Computed values

HSE06 on r2SCAN geometries gives a Zn atom (bonded to 4 O at 1.93 to 1.97 Å) in amorphous Ga-Zn mixed oxide with a molar Ga-to-Zn ratio of 1:5 (quenched sample no. 2, free of defects) (remark: such values missed their lab check; a learned potential made the glass) a ⁶⁷Zn quadrupolar coupling constant C_Q of -6.9 MHz. LAK on r2SCAN geometries gives a Zn atom (bonded to 4 O; 3.08 Å from the defect) at an O vacancy holding one H (charge -1; as H on metal; the missing O was bonded to 2 In and 1 Zn; nearest metals In at 1.9 Å, Zn at 2.1 Å, In at 2.2 Å, In at 3.2 Å and Zn at 3.6 Å) in amorphous In-Zn mixed oxide with a molar In-to-Zn ratio of 1:1 (remark: such values missed their lab check; a learned potential made the glass; the structure isn't a minimum in HSE06; it may ionize in a larger cell; metals trap two of the electrons, and in HSE06 such forms are almost never as stable as charge +1) a ⁶⁷Zn quadrupolar coupling constant C_Q of 17.3 MHz.